[SCAN] ordered Mg0.5Hg0.5Te (space group P3m1, No. 156), (11-20) face, t_film = 9.2 Å: IP = 5.57 eV
[DFT (LDA)] ZrO2, thin film exposing the (110) face, approximately 7 Å thick, with S on the outermost O sites: vacuum work function = 4.38 eV
[DFT-HSE06] K4InCl5 (space group I4/m, No. 87): computed bandgap = 4.12 eV
[DFT-HSE06] ScMnAsO (space group P4/nmm), Cd substituting for Sc, 1 in 8 (remark: doubtful: it includes the strain energy of another functional's geometry): substitution energy E_sub = 4.55 eV
[DFT-r2SCAN] ordered Mg0.5Cd0.5S0.75Se0.25 (space group Cmmm, No. 65), neutral Cd_Mg, 32-atom supercell: computed largest energy gap near the Fermi level = 0.515 eV, computed highest occupied to lowest unoccupied eigenvalue gap = 0.515 eV
[DFT-PBEsol] Ta2NbWCo2 (space group Fmm2, No. 42): N(E) within ~0.4 eV of E_F = 0.910 states/eV per atom
[HISS] double perovskite La2CoPtO6, In_Co, 1 out of 4: total magnetic moment per cell = 8 Bohr magnetons, maximum site-projected spin moment = 2.697 Bohr magnetons
[vdW-DF-C09] SrMnNiAs2 (space group I-4m2, No. 119): N(E) within ~0.4 eV of E_F = 0.670 states/eV per atom, spin polarisation in the vicinity of the Fermi level = 30.98 %, maximum site-projected spin moment = 3.076 Bohr magnetons
[DFT (LDA)] ScAl2Si (space group I-4m2, No. 119): N(E) within ~0.4 eV of E_F = 0.367 states/eV per atom
[r2SCAN+SOC] Ti4Ru5Al (space group P4/mmm, No. 123), Hf_Ti (14-fold site), doped with 5% hafnium: N(E) within ~0.4 eV of E_F = 0.260 states/eV per atom
[DFT-HSE06] Sr2BiF2 (space group I4/mmm, No. 139), neutral V_Bi, 25-atom supercell, elemental reference states (remark: doubtful: it includes the strain energy of another functional's geometry): defect formation enthalpy ΔH_f = 1.18 eV
[DFT-r2SCAN] CsKCd2Sb2 (space group P-3m1), In substituting for Cd, 1 in 8: a-axis lattice constant = 4.880 Å, unit-cell parameter c = 11.10 Å, average distance from the dopant site to its 3 nearest neighbors = 2.885 Å, ΔV_atom/V_atom = 1.351 %
[HSE12] ordered Mg0.4Hg0.6Te0.5S0.3Se0.2 (space group C2, No. 5): computed bandgap = 1.08 eV
[r2SCAN+D3(BJ)] BaSrPdAl (space group R3m, No. 160), (11-20) face, t_film = 6.6 Å: computed bandgap = 0.00 eV
[DFT-r2SCAN] Ni3Sb2As2 (space group P21/c, No. 14), (010) face, t_film = 6.4 Å: E_surf = 0.92 J m-2
[DFT-r2SCAN] Hf2ZrN (space group C2/m, No. 12): average volume per atom = 17.6 A^3/atom
[DFT-r2SCAN] CoVS3 (space group P21/m), (100) surface, 17.5 Å film: E_surf = 0.92 J m-2
[DFT-r2SCAN] hexagonal ZrO, Pt_Zr (6-fold site), 1 out of 27: a-axis lattice constant = 5.312 Å, unit-cell parameter c = 3.196 Å, average distance from the dopant site to its 6 nearest neighbors = 2.579 Å, ΔV_atom/V_atom = 1.142 %
[EAM (force field)] TaPt3Ni (space group C2/c), (110) surface, 8.5 Å film: E_surf = 2.37 J m-2
[r2SCAN-L] WMo (space group R3): N(E) within ~0.4 eV of E_F = 0.533 states/eV per atom
[DFT-HSE06] Rb4AlIn2GaAs4O2 (space group P1): ρ = 4.509 g/cm³, mean NN distance = 2.446 Å, a-axis lattice constant = 6.602 Å, lattice constant b = 7.647 Å, unit-cell parameter c = 8.346 Å, average nearest-neighbor distance for gallium atoms = 1.852 Å
[DFT-r2SCAN] Nb3Se2 (space group I4/mmm): N(E) within ~0.2 eV of E_F = 0.395 states/eV per atom
[DFT-PBEsol] CaTaGe (space group P4/nmm, No. 129), (101) face, t_film = 3.6 Å: computed bandgap = 0.00 eV
[PBEsol+DMFT] HfTi3VN5 (space group Cm, No. 8), neutral H_i, 30-atom supercell: maximum PM-phase persistent d-shell moment = 0.932 Bohr magnetons, maximum equal-time d-shell moment = 1.991 Bohr magnetons